{"formula": "Pd3Si", "sg": "I-4", "xc": "r2SCAN", "unit-cell edge length a [Å]": 9.812, "c-axis length [Å]": 4.756}
{"formula": "molybdenum diphosphide (MoP2)", "sg": "Cmc2_1", "case": "Ag_Mo defect, dopant: Ag, 12.5%", "xc": "r2SCAN", "unit-cell edge length a [Å]": 3.180, "b [Å]": 11.31, "c-axis length [Å]": 5.048, "mean dopant-site bond length (CN = 7) [Å]": 2.621, "lattice volume change on a per-atom basis [%]": 2.512}